Crystal, Functional, Depth of the first electron [eV], Relaxation energy of the first electron [eV], Optical depth of the first electron [eV], Correlation energy U [eV], Binding energy [eV]
polar HfO₂ with an O3c vacancy next to Al (Δμ(O) = −2 eV), HSE06 hybrid DFT, 1.74, 1.18, 2.91, 0.237, 1.33